First-principles data

Compound & Case & Method & Remark & Result \\
\hline
amorphous La$_2$Si$_2$O$_7$ network & reaction Si-O + H2 → Si-H + H-O of one molecule with one Si-O bond, at one 1.61 Å bond picked as typical, with the attacked Si bonded to 4 O, and the leaving O to 1 Si and 2 La at angles of 95° and 139° to the bond & r2SCAN+rVV10 & barely checked against measurements; a learned potential made the glass; other bonds change too; probably about 0.2 eV too low, to judge by coupled cluster on molecules; the search is unsure in glasses with a metal; includes the molecule's move from another atom, where it may react more easily; the attacked bond doesn't fully break & activation barrier ΔE‡ referenced to the molecule's most stable precursor state at the bond 2.26 eV \\
Ge(100)-(2×1), with one OH and one H on each dimer, and every OH on the same side of the row & etch step (*Ge)2(*GeH)Ge(OH) + HBr(g) → (*Ge)2GeBr(OH) + *GeH2 (HBr breaking the Ge-Ge dimer bond), at the Ge that starts bonded to O at 1.80, Ge at 2.44, Ge at 2.45 and Ge at 2.51 Å, whose 2.51 Å bond breaks, 1.28 nm² cell & rev-vdW-DF2//r2SCAN+rVV10 & r2SCAN+rVV10 missed its lab check on barriers; a higher saddle may lie on the way; a proton is already shared or passed in the adsorbed state & forward barrier from the adsorbed state 1.53 eV \\
amorphous Si3N4 with 4.3 F and 4.3 NH per nm² & etch step (*N)2SiF2 + ClF3(g) → (*N)SiF3 + *N(ClF2) (ClF3 breaking the Si-N back bond; once the site has reacted with 1 HF), at the Si that starts bonded to F at 1.58, F at 1.58, N at 1.72 and N at 1.74 Å, whose 1.72 Å bond breaks, 1.16 nm² cell & r2SCAN+rVV10 & this method missed its lab check on barriers; a lower path may exist; its edge-sharing tetrahedra may be unusually reactive; one patch of a glass that a learned potential made; one site of one small amorphous model; the surface is metastable, as it has a lower form & forward barrier from the adsorbed state 0.88 eV; relative TS energy (separated reactants = 0) 0.22 eV; reverse barrier 2.45 eV; effective activation energy E$_a$,eff (greatest rise from any state to any later state) 0.88 eV \\
H-covered AlN(0001) & reaction B(C2H5)3(g) + H* → B(C2H5)2* + C2H6(g) (exchange with a surface group; the molecule's C atom bonds to the surface group's H atom, and the rest of the molecule stays on the surface) at a surface Al atom, H on three top atoms in four, 1.00 nm² cell & RPBE//r2SCAN+rVV10 & not checked against measurements & forward barrier from the adsorbed state 1.43 eV; relative energy of the TS (separated reactants = 0) 1.85 eV; reverse activation barrier E$_a$,r with respect to the adsorbed products 1.50 eV; effective barrier with desorption included (largest climb from any state to a later one along the reaction path) 1.85 eV \\
bilayer-stepped 4H-SiC(000-1), otherwise H-saturated & reaction SiF4(g) → SiF3* + F* (dissociative adsorption; SiF3 goes to the Si atom and F to the C atom) at an atom of a step's edge and the lower terrace's nearest (bare Si and bare C), 2.62 nm² cell & RPBE//r2SCAN+rVV10 & r2SCAN+rVV10 missed its lab check on barriers; a barrierless path may exist; a lower path may exist & E$_a$ (relative to the adsorbed state) 1.16 eV; saddle-point energy relative to the separated reactants 1.27 eV; reverse barrier 1.23 eV; ΔE‡_overall, largest rise from any state to a subsequent one 1.27 eV \\
α-cristobalite SiO$_2$(101) terminated by 4.9 non-geminal single silanol groups per nm² & reaction O-H* + CoCl2(tmeda) → O-CoCl(tmeda)* + HCl (first ligand exchange; tmeda = tetramethylethylenediamine), 1.63 nm² cell & RPBE//r2SCAN+rVV10 & r2SCAN+rVV10 missed its lab check on barriers; the saddle may be that of another motion & E$_a$ (relative to the adsorbed state) 1.15 eV; saddle-point energy relative to the separated reactants 1.18 eV; E$_b$,rev referenced to the adsorbed products 0.10 eV; overall reaction barrier, maximum energy rise from any state to a subsequent state, including product desorption 1.18 eV \\
adsorbate-free Pt(111) & reaction F* + SiF3* → SiF4 (ligand's removal by a reducing agent's fragment; following SiF4 → SiF3* + F*; the grafted Si is bonded to one Pt of the surface), 1.07 nm² cell & r2SCAN+rVV10 & not checked against measurements; its electronic state is in doubt & activation energy 0.13 eV; E$_b$,rev referenced to the adsorbed products 0.10 eV \\
clean GaP(110) surface & etch step *GaCl + Cl2(g) → *GaCl-Cl + Cl (on 1 P), where Cl is shared with Ga (Cl2 splitting its Cl-Cl bond; once the site has reacted with 1 Cl2), 1.25 nm² cell & RPBE//r2SCAN+rVV10 & not checked against measurements; a barrierless path may exist; a higher saddle may lie on the way; a lower path may exist; the molecule first splits at other atoms; the saddle covers only a later part of the step & activation energy E$_a$ referenced to the path's starting point 0.94 eV; relative TS energy (separated reactants = 0) -1.09 eV \\